First-principles data

KLiO [P4/nmm] by r2SCAN+rVV10 → G 31 GPa, Young's modulus of elasticity 78 GPa
monoclinic Ga₂Si₂O₇ [C2/c, monoclinic] by r2SCAN+rVV10 → volumetric mass density 4.26 g/cm³, energy relative to competing phases 23 meV per atom, cohesive energy Ec 5.86 eV per atom
L12 ScAl₃ by DFT (PBEsol) → volumetric mass density 3.10 g/cm³, energy relative to competing phases -100 meV per atom, DOS at EF 0.32 per eV per atom; vs experimental value: density 3.032 g/cm³ (X-ray density)
Ag4Hg3Sn2Se9 [P1] by r2SCAN meta-GGA → volumetric mass density 6.55 g/cm³, energy relative to competing phases 19 meV per atom, cohesive energy Ec 2.61 eV per atom
monoclinic Sc₈Sb₄S₃ [C2/m, monoclinic] by r2SCAN meta-GGA → volume per atom 23.0 Å³/atom
hexagonal TiMo₂AlC₂ [P6₃/mmc, hexagonal] by r2SCAN meta-GGA → incompressibility 233 GPa
orthorhombic BiSc₃S₆ [Pnma, orthorhombic] by r2SCAN meta-GGA → volumetric mass density 4.00 g/cm³, energy relative to competing phases 40 meV per atom, cohesive energy Ec 4.92 eV per atom
tetragonal LiTl₂CuSe₄ [I-4, tetragonal] by HSE06 hybrid DFT → net magnetic moment μ 0.00 μB/atom